Task: estimate the r2SCAN+rVV10//rev-vdW-DF2 result for AlCl adsorbed on the Al/Ru-terminated RuAl(110) surface (remark: the same calculation in rev-vdW-DF2 missed its lab check; the slab's lower magnetic state isn't used).
Answer: ΔE_ads (negative for stable adsorption) -3.54 eV and formation energy relative to Al(s), HCl(g) and H2(g) -2.77 eV

Task: estimate the RPA@PBEsol//r2SCAN+rVV10 result for MeNH2 adsorbed on bare monoclinic HfO2(-111) (coverage 0.76 per nm², intact) (remark: not checked against measurements).
Answer: binding energy to the surface (negative if bound) -1.47 eV

Q: What does rev-vdW-DF2 give for CH3CH2CH2CH3 adsorbed on the Co/Si-terminated CoSi2(110) surface (remark: this method missed its lab check)?
A: The ΔE_ads (negative for stable adsorption) is -0.45 eV and the E_f (vs. CH4(g), H2(g)) is 1.51 eV.

Q: What does RPBE//rev-vdW-DF2 give for IrCp(CO)2 adsorbed on Ir(100) (remark: the same calculation in rev-vdW-DF2 missed its lab check; an adsorbate's ring lies on the surface, and has nearly left its metal)?
A: The ΔE_ads (negative for stable adsorption) is -2.49 eV and the E_f (vs. Ir(s), CH4(g), H2O(g), H2(g)) is 8.21 eV.

Task: estimate the r2SCAN+rVV10//rev-vdW-DF2 result for RhCl3 adsorbed on (110)-oriented, Al/Rh-terminated RhAl after prior adsorption of 3.0 CH3CH(CH2)CH3 per nm² (surface cell area 1.01 nm²) (remark: the same calculation in rev-vdW-DF2 missed its lab check on clean surfaces; the layer rearranges into a higher form than its reference, and a lower one may exist; an adsorbed state may be short-lived; it may split as it lands).
Answer: ΔE_ads (negative for stable adsorption) -4.98 eV and adsorption energy relative to that on the clean surface (positive = destabilized) 0.00 eV

Task: estimate the r2SCAN+rVV10//rev-vdW-DF2 result for ScCp2Cl adsorbed on Al/Sc-terminated Al3Sc(111) precovered with 10.3 Sc per nm² (surface cell area 2.03 nm²) (remark: the same calculation in rev-vdW-DF2 missed its lab check on clean surfaces; the program warned about an electronic state; an adsorbed state may be short-lived; it may split as it lands).
Answer: ΔE_ads (negative for stable adsorption) -3.37 eV

Task: estimate the RPBE//rev-vdW-DF2 result for Rh(C2H4)2(acac) adsorbed on Rh(111) precovered with 11.4 Al per nm² (1.57 nm² cell, acac: acetylacetonate) (remark: the same calculation in rev-vdW-DF2 missed its lab check on clean surfaces; the surface itself rearranges; it may split as it lands; the layer has a lower arrangement that the search missed; the search may have missed a lower arrangement of the layer).
Answer: ΔE_ads (negative for stable adsorption) -2.31 eV

Task: estimate the HSE06-D3//r2SCAN+rVV10 result for pyridine adsorbed on chlorinated α-Al2O3(0001), with 5.1 terminal Cl and 5.1 bridging OH per nm² (not dissociated, surface concentration 0.73E14 cm-2) (remark: not checked against measurements; at best metastable, as a reacted form is lower in r2SCAN+rVV10).
Answer: binding energy to the surface (negative if bound) -1.16 eV

Q: What does rev-vdW-DF2//r2SCAN+rVV10 give for aniline adsorbed on Ge(110), with one H on each top Ge atom (not dissociated, surface concentration 0.74E14 cm-2) (remark: not checked against measurements)?
A: The binding energy to the surface (negative if bound) is -0.45 eV.

Q: What does rev-vdW-DF2//r2SCAN+rVV10 give for dicobalt hexacarbonyl tert-butylacetylene adsorbed on bare InP(110) (not dissociated, surface concentration 0.68E14 cm-2) (remark: the same calculation in r2SCAN+rVV10 missed its lab check)?
A: The binding energy to the surface (negative if bound) is -0.69 eV.

Task: estimate the rev-vdW-DF2 result for MoOCl4 adsorbed on Mo(321) with a precoverage of 7.2 CH3 nm⁻² (surface cell area 1.11 nm²) (remark: this method missed its lab check on clean surfaces; the layer rearranges into a higher form than its reference, and a lower one may exist; the search may have missed a lower arrangement of the layer).
Answer: ΔE_ads (negative for stable adsorption) -3.30 eV

Q: What does r2SCAN+rVV10//rev-vdW-DF2 give for RuF5 adsorbed on Ru/Si-terminated CsCl-type RuSi(110) precovered with 6.2 Cl per nm² (0.97 nm² cell) (remark: the same calculation in rev-vdW-DF2 missed its lab check on clean surfaces; the surface itself rearranges; an adsorbed state may be short-lived; the search may have missed a lower arrangement of the layer)?
A: The ΔE_ads (negative for stable adsorption) is -3.13 eV and the adsorption energy relative to that on the clean surface (positive = destabilized) is 1.42 eV.

Task: estimate the r2SCAN+rVV10//rev-vdW-DF2 result for Ru(cod)(CO)3 adsorbed on Ru(0001) precovered with 7.5 CO per nm² (1.59 nm² cell, cod: 1,5-cyclooctadiene) (remark: the same calculation in rev-vdW-DF2 missed its lab check on clean surfaces; a ligand is bound by another atom than usual).
Answer: ΔE_ads (negative for stable adsorption) -4.17 eV and adsorption energy relative to that on the clean surface (positive = destabilized) 0.61 eV

Task: estimate the r2SCAN+rVV10 result for N2H4 adsorbed on α-cristobalite SiO2(101) with 4.9 F per nm² (not dissociated, surface concentration 0.61E14 cm-2) (remark: not checked against measurements).
Answer: binding energy to the surface (negative if bound) -0.58 eV

Q: What does r2SCAN+rVV10 give for ZnEt2 adsorbed on bare GaSb(110) (coverage 0.63 per nm², intact) (remark: this method missed its lab check; at best metastable, as a reacted form is lower in r2SCAN+rVV10)?
A: The binding energy to the surface (negative if bound) is -0.99 eV.

Task: estimate the r2SCAN+rVV10 in VASP result for TiN(111) with 1 ML NH on the next N sites and adsorbed Co(CO)3(NO) (not dissociated, surface concentration 1.08E14 cm-2) (remark: not checked against measurements; an idealized termination).
Answer: binding energy to the surface (negative if bound) -0.56 eV